6R-calcium disilicide, structure optimized with r2SCAN by GGA-PBEsol => average Fermi velocity 6.49 ×10⁵ m/s
Cu3Au-type Ir3Nb, structure optimized with r2SCAN by HSE => average Fermi velocity 9.11 ×10⁵ m/s
Cr3Si-type RhNb3, structure optimized with r2SCAN by HSE => average Fermi velocity 6.00 ×10⁵ m/s
cubic dilanthanum tricarbide (La2C3) (I-43d), structure optimized with r2SCAN by r²SCAN + SOC => average Fermi velocity 1.61 ×10⁵ m/s
monoclinic Tl4Ba (C2/m), r2SCAN-relaxed structure, b < c < a by r²SCAN + SOC => average Fermi velocity 4.97 ×10⁵ m/s
SrCu (P63/mmc), r2SCAN structure by HSE (remark: without dispersion, so weakly bound layers or chains may lie too far apart) => average Fermi velocity 7.33 ×10⁵ m/s
Lu2Pd2Pb (P4/mbm), r2SCAN structure by GGA-PBEsol => average Fermi velocity 6.29 ×10⁵ m/s
C14 Be2Mo, structure optimized with r2SCAN by HSE => average Fermi velocity 4.90 ×10⁵ m/s
tetragonal PdCoP (P4/nmm), structure optimized with r2SCAN by HSE => average Fermi velocity 5.69 ×10⁵ m/s
tetragonal Bi2Pd (I4/mmm), structure optimized with r2SCAN by LAK (remark: without dispersion, so weakly bound layers or chains may lie too far apart; the lattice has imaginary phonons at 295 K in one or more functionals) => average Fermi velocity 10.1 ×10⁵ m/s
Ti2P (P-62m), r2SCAN structure by GGA-PBEsol => average Fermi velocity 1.99 ×10⁵ m/s
NaMo6Se8 (R-3), r2SCAN structure by GGA-PBEsol => average Fermi velocity 1.79 ×10⁵ m/s
orthorhombic IrLuSi (Pnma), at the r2SCAN equilibrium geometry, lattice constants ordered b < a < c by r²SCAN + SOC => average Fermi velocity 3.62 ×10⁵ m/s
TaGe2 (P6222), r2SCAN structure by HSE => average Fermi velocity 5.86 ×10⁵ m/s
YHg (Pm-3m), r2SCAN structure by r²SCAN + SOC => average Fermi velocity 5.90 ×10⁵ m/s
SrSnP (P4/nmm), r2SCAN structure by r²SCAN (remark: without dispersion, so weakly bound layers or chains may lie too far apart) => average Fermi velocity 9.15 ×10⁵ m/s
Mg4Ir7As6 (Im-3m), r2SCAN structure by LAK => average Fermi velocity 3.90 ×10⁵ m/s
cubic In3La (Pm-3m), structure optimized with r2SCAN by r²SCAN => average Fermi velocity 8.69 ×10⁵ m/s
tetragonal Pd2BaAs2 (I4/mmm), structure optimized with r2SCAN by GGA-PBEsol => average Fermi velocity 6.00 ×10⁵ m/s
orthorhombic PdTiSi (Pnma), at the r2SCAN equilibrium geometry, lattice constants ordered b < a < c by GGA-PBEsol => average Fermi velocity 2.26 ×10⁵ m/s
orthorhombic Rh5Sr2B4 (Fmmm), relaxed using the r2SCAN functional, a the shortest axis and c the longest by LAK => average Fermi velocity 4.33 ×10⁵ m/s
LiRhAl2 (Fm-3m), r2SCAN structure by r²SCAN + SOC => average Fermi velocity 9.14 ×10⁵ m/s
orthorhombic Sn2NiLa (Cmcm), at the r2SCAN equilibrium geometry, lattice constants ordered a < c < b by r²SCAN + SOC => average Fermi velocity 5.84 ×10⁵ m/s
LaRe2Si2 (Imma), r2SCAN structure, axes a < b < c by r²SCAN + SOC => average Fermi velocity 3.93 ×10⁵ m/s